Formula  Symmetry  Case  Theory  Result
TiGa4O8  C2/m  [001]–[010] shear strain: +4.5%  SG4  strain energy per atom 5.486 meV atom⁻¹; tangential stress 3.457 GPa
AlNi4Sc2Si3  P-4m2  [110]–[001] shear strain: +1.12%  PET-MAD-S 1.6 (machine-learned potential)  strain energy per atom 0.322 meV atom⁻¹; tangential stress 0.727 GPa
4H-silver  -  +2% uniaxial strain parallel to [11-20]  MACE-MPA-0 (machine-learned potential)  strain energy per atom 1.400 meV atom⁻¹; longitudinal stress in uniaxial tension (+) or compression (−) 1.149 GPa
Zn2Ag3CuSr4  Cm  biaxially strained by -1% in the (001) plane  DFT (r2SCAN)  strain energy per atom 1.344 meV atom⁻¹; average in-plane stress (tensile positive) -0.804 GPa
hafnium silicate  I4_1/amd  +1% uniaxial strain parallel to [001]  MACE-MPA-0 (machine-learned potential)  strain energy per atom 1.369 meV atom⁻¹; longitudinal stress in uniaxial tension (+) or compression (−) 3.965 GPa
NiCoFe5Mn  Immm  +3% equibiaxial strain in (001), other strain components zero  MEAM (force field)  strain energy per atom 23.03 meV atom⁻¹; average in-plane stress (tensile positive) 9.774 GPa
Rh8RuOs  P2/m  biaxially strained by -2% in the (100) plane  hybrid DFT (HSE06)  strain energy per atom 23.96 meV atom⁻¹; average in-plane stress (tensile positive) -15.00 GPa
Hf2OCl5  I4/mmm  biaxially strained by +2% in the (001) plane  PET-OMat-S (machine-learned potential)  strain energy per atom 9.081 meV atom⁻¹; average in-plane stress (tensile positive) 2.468 GPa
GaIn3As2Sb2  Fmm2  biaxially strained by +1.5% in the (001) plane  DFT (PBEsol)  strain energy per atom 2.573 meV atom⁻¹; average in-plane stress (tensile positive) 0.999 GPa
Pt8Ti  I4/mmm  -3% uniaxial strain parallel to [110]  GFN1-xTB (tight binding)  strain energy per atom 3.071 meV atom⁻¹; longitudinal stress in uniaxial tension (+) or compression (−) -1.948 GPa
In6AlP5Sb2  R3m  -1.2% biaxial strain in the (0001) plane  MACE-MPA-0+D3(BJ) (machine-learned potential)  strain energy per atom 2.700 meV atom⁻¹; average in-plane stress (tensile positive) -1.325 GPa
Ni4Pt4CoFe3  Pmm2  [001]–[100] shear strain: +1.8%  PET-OMat-S (machine-learned potential)  strain energy per atom 1.610 meV atom⁻¹; tangential stress 2.237 GPa
anatase (titanium dioxide)  -  biaxially strained by -3% in the (001) plane  WC  strain energy per atom 17.86 meV atom⁻¹; average in-plane stress (tensile positive) -8.021 GPa
cesium lead bromide  Cmcm  -2% uniaxial strain parallel to [100]  DFT (PBEsol)  strain energy per atom 0.982 meV atom⁻¹; longitudinal stress in uniaxial tension (+) or compression (−) -0.416 GPa
MnPd8  I4/mmm  -0.5% biaxial strain in the (110) plane  PET-OMat-S (machine-learned potential)  strain energy per atom 0.278 meV atom⁻¹; average in-plane stress (tensile positive) -0.622 GPa
BiSnIn2Au  P3m1  +3% equibiaxial strain in (0001), other strain components zero  PET-OMat-S (machine-learned potential)  strain energy per atom 11.87 meV atom⁻¹; average in-plane stress (tensile positive) 2.120 GPa